DFT results

Q: What does rev-vdW-DF2 give for C2 adsorbed on the (111) facet of CoSi2 with Si as the terminating layer?
A: The d(C_ads–Si_surf), shortest is 1.83 Å, the d(C_ads–Co_surf), shortest is 2.11 Å and the intramolecular C–C bond length of the adsorbed species is 1.28 Å.

Task: estimate the rev-vdW-DF2 result for cyclo[CH2CH2CH2CHCHCH] adsorbed on Si-terminated tetragonal MoSi2(112).
Answer: d(C_ads–Si_surf), shortest 1.96 Å and max. C-C bond length (adsorbate) 1.56 Å

Q: What does rev-vdW-DF2 give for Si-terminated NiSi2(111) slab with adsorbed cyclo[C(CH2CH3)(SiH3)CHCHCHCH]?
A: The d(C_ads–Si_surf), shortest is 1.97 Å, the max. C-C bond length (adsorbate) is 1.58 Å, the intramolecular C–Si bond length of the adsorbed species is 1.93 Å and the length of the longest Si-H bond within the adsorbed species is 1.50 Å.

Task: estimate the rev-vdW-DF2 result for a CH3CH2C surface species on ScSi(010) with Sc and Si in the topmost layer (axis lengths c < a < b) (remark: the program warned about an electronic state).
Answer: d(C_ads–Si_surf), shortest 2.02 Å, d(C_ads–Sc_surf), shortest 2.22 Å, d(H_ads–Sc_surf), shortest 2.19 Å, max. C-C bond length (adsorbate) 1.53 Å and length of the longest C-H bond within the adsorbed species 1.15 Å

Task: estimate the rev-vdW-DF2 result for HiPr-amd adsorbed on Ni/Si-terminated NiSi(111) (HiPr-amd: N,N'-diisopropylacetamidine).
Answer: d(C_ads–Si_surf), shortest 2.03 Å, d(N_ads–Si_surf), shortest 1.78 Å, max. C-C bond length (adsorbate) 1.53 Å and length of the longest C-N bond within the adsorbed species 1.58 Å

Task: estimate the rev-vdW-DF2 result for cyclo[C(CH2)CCHCHCH] adsorbed on Si-terminated ZrSi2(021) (axes c < a < b).
Answer: d(C_ads–Si_surf), shortest 1.85 Å, d(C_ads–Zr_surf), shortest 2.40 Å, d(H_ads–Zr_surf), shortest 2.36 Å and max. C-C bond length (adsorbate) 1.52 Å

Task: estimate the rev-vdW-DF2 result for CH2NCH2 adsorbed on Si-terminated tetragonal WSi2(112).
Answer: d(C_ads–Si_surf), shortest 1.95 Å, d(N_ads–Si_surf), shortest 1.76 Å, intramolecular C–H bond length of the adsorbed species 1.10 Å and intramolecular C–N bond length of the adsorbed species 1.47 Å

Task: estimate the r²SCAN+rVV10 result for 1,3-dimethylimidazol-2-ylidene adsorbed on Si(100)-(2×1), with one Cl on each dimer atom (associative (non-dissociative) adsorption at 0.85 nm⁻²) (remark: a bond of the surface opens).
Answer: length of the shortest adsorbate-to-surface C-Si bond 1.91 Å, largest C-N bond length change, adsorbed minus free molecule -0.017 Å and largest C-H bond length change, adsorbed minus free molecule -0.010 Å

Q: What does rev-vdW-DF2 give for CH3NCH adsorbed on Si/Ti-terminated C54-TiSi2(131) (axes a < b < c)?
A: The d(C_ads–Si_surf), shortest is 1.85 Å, the d(C_ads–Ti_surf), shortest is 2.31 Å, the d(N_ads–Si_surf), shortest is 1.85 Å, the d(N_ads–Ti_surf), shortest is 2.29 Å, the intramolecular C–H bond length of the adsorbed species is 1.10 Å and the length of the longest C-N bond within the adsorbed species is 1.47 Å.